Task: estimate the DFT (r2SCAN) result for the (20-1) surface of NiCr2S4 (C2/m) (ending in S over Cr).
Answer: surface energy σ 0.58 J/m2

Q: What does DFT (r2SCAN) give for the 6H-perovskite Ba$_{3}$MgIr$_{2}$O$_{9}$(10-10) surface (terminated by half a plane of Ba$_{2}$Mg$_{2}$, with O beneath)?
A: The surface energy σ is 0.98 J/m2.

Task: estimate the r2SCAN+rVV10 result for the (110) surface of PdNF (P-1) (ending in PdNF over PdNF).
Answer: surface energy σ 0.30 J/m2

Q: What does r2SCAN+rVV10 give for the (001) surface of niobium vanadium oxide NbV$_{3}$O$_{10}$ (P-4m2) (terminated by 2 O, with 3 O beneath)?
A: The surface energy σ is 0.21 J/m2.

Q: What does DFT (r2SCAN) give for the intermetallic PrAgPb(10-10) surface (P6$_{3}$mc) (AgPb-terminated, with 2 Pr beneath)?
A: The surface energy σ is 1.16 J/m2.

Q: What does DFT (r2SCAN) give for the (110) surface of beryllium selenide BeSe (P4$_{2}$/mnm) (terminated by half a plane of Be$_{2}$Se$_{2}$, with Be beneath)?
A: The surface energy σ is 0.46 J/m2.

Q: What does DFT (r2SCAN) give for the (21-34) surface of In6IrO12 (R-3) (ending in O over In6IrO10)?
A: The surface energy σ is 1.26 J/m2.

Task: estimate the r2SCAN+U result for the (11-2) surface of calcium tungsten fluoride CaWF$_{5}$ (C2/c) (terminated by 2 F, with F beneath).
Answer: surface energy σ 0.51 J/m2

Q: What does DFT (r2SCAN) give for the C1 N4 Sr4(001) surface (Pnma) (Sr-terminated, with Sr and N beneath)?
A: The surface energy σ is 0.56 J/m2.

Task: estimate the r2SCAN+U result for the (010) surface of barium calcium chromium fluoride BaCaCrF$_{7}$ (P2/c) (terminated by half a plane of F, with 2 F beneath).
Answer: surface energy σ 0.59 J/m2

Task: estimate the DFT (r2SCAN) result for the (103) surface of calcium gold silicide CaAu$_{2}$Si$_{2}$ (I4/mmm) (Au-terminated, with Si beneath).
Answer: surface energy σ 0.82 J/m2

Task: estimate the r2SCAN+rVV10 result for the (011) surface of cesium mercury chloride Cs$_{3}$HgCl$_{5}$ (Pnma) (Cl-terminated, with Cl and Hg beneath).
Answer: surface energy σ 0.21 J/m2

Task: estimate the DFT (r2SCAN) result for the (001) surface of niobium oxide Nb$_{4}$O$_{5}$ (P4$_{2}$/nmc) (terminated by 2 Nb, with 5 O beneath).
Answer: surface energy σ 2.16 J/m2

Task: estimate the r2SCAN+U result for the K2 N6 Ni1 O12 Pb1(100) surface (Fm-3) (terminated by 2 O, with half a plane of K and N beneath).
Answer: surface energy σ 0.30 J/m2

Q: What does DFT (r2SCAN) give for the intermetallic SrCoZn$_{2}$Ga(001) surface (P4/mmm) (terminated by half a plane of SrGa, with CoZn$_{2}$ beneath)?
A: The surface energy σ is 1.21 J/m2.

Q: What does DFT (r2SCAN) give for the (20-1) surface of BaNiIn (C2/m) (ending in Ba over In)?
A: The surface energy σ is 0.77 J/m2.

Task: estimate the r2SCAN+U result for the melilite-type Sr$_{2}$CoGe$_{2}$O$_{7}$(101) surface (terminated by O (out of GeO), with Sr, O, O, Ge (out of GeO) and O beneath).
Answer: surface energy σ 0.91 J/m2

Q: What does DFT (r2SCAN) give for the (001) surface of strontium vanadium nitride SrVN$_{2}$ (P2$_{1}$/c) (Sr-terminated, with N beneath)?
A: The surface energy σ is 1.30 J/m2.

Task: estimate the DFT (r2SCAN) result for the Ag1 O5 P1 Sn1(130) surface (C2/c) (terminated by 2 O, with 2 O and O beneath).
Answer: surface energy σ 1.05 J/m2

Task: estimate the DFT (r2SCAN) result for the (110) surface of BaCuSi (P213) (ending in half a plane of Ba over BaCuSi).
Answer: surface energy σ 0.72 J/m2

Q: What does DFT (r2SCAN) give for the (111) surface of strontium zinc arsenide Sr$_{2}$Zn$_{2}$As$_{3}$ (C2/m) (Sr-terminated, with Zn beneath)?
A: The surface energy σ is 0.57 J/m2.

Task: estimate the r2SCAN+rVV10 result for the (010) surface of TaSe5 (Cmcm) (ending in 2 Se over Se).
Answer: surface energy σ 0.15 J/m2

Task: estimate the DFT (r2SCAN) result for the (103) surface of calcium iron arsenide CaFe$_{2}$As$_{2}$ (I4/mmm) (Fe-terminated, with As beneath).
Answer: surface energy σ 0.68 J/m2

Task: estimate the DFT (r2SCAN) result for the intermetallic Zr$_{3}$ZnIn$_{2}$(100) surface (P4/mmm) (terminated by half a plane of ZnIn$_{2}$, with 3 Zr beneath).
Answer: surface energy σ 1.65 J/m2

Task: estimate the DFT (r2SCAN) result for the (100) surface of bismuth scandium sulfide BiSc$_{6}$S$_{4}$ (Cmcm) (BiSc$_{6}$S$_{4}$-terminated, with BiSc$_{6}$S$_{4}$ beneath).
Answer: surface energy σ 1.14 J/m2

Task: estimate the DFT (r2SCAN) result for the Mg1 Ni2 O5(001) surface (Cmcm) (O-terminated, with Ni beneath).
Answer: surface energy σ 1.01 J/m2

Task: estimate the DFT (r2SCAN) result for the (0001) surface of zinc platinum fluoride ZnPtF$_{6}$ (R-3) (terminated by half a plane of Zn, with 3 F beneath).
Answer: surface energy σ 0.75 J/m2

Task: estimate the r2SCAN+U result for the (001) surface of gallium vanadium oxide GaV$_{2}$O$_{5}$ (C2/c) (terminated by half a plane of V, with O beneath).
Answer: surface energy σ 0.96 J/m2

Q: What does DFT (r2SCAN) give for the (001) surface of calcium iridium oxide CaIrO$_{4}$ (P2$_{1}$) (Ca-terminated, with 2 O beneath)?
A: The surface energy σ is 1.08 J/m2.

Task: estimate the DFT (r2SCAN) result for the intermetallic SrCaSn(100) surface (Pnma) (Sr-terminated, with Ca beneath).
Answer: surface energy σ 0.64 J/m2

Experiment gives SiC (hexagonal, P63mc) a mean surface energy of 3 J/m².
Q: What does DFT (r2SCAN) give for the 14H-SiC(11-20) surface (P3m1) (SiC-terminated, with SiC beneath)?
A: The surface energy σ is 3.10 J/m2.

Task: estimate the DFT (r2SCAN) result for the (010) surface of palladium germanide Pd$_{5}$Ge (C2/m) (Pd$_{5}$Ge-terminated, with Pd$_{5}$Ge beneath).
Answer: surface energy σ 1.38 J/m2